Simulation summary

At the PBE level, a (10-10) film of SnCu (about 11 Å thick, with Bi for the outermost Sn) (remark: doubtful) shows a density of states within about 0.2 eV of the Fermi level of 0.405 states/eV per atom.

At the PW91 level, the (0001) face of W₄Cr in R3̄m (thickness t = 13.5 Å) shows a density of states within about 0.2 eV of the Fermi level of 0.718 states/eV per atom.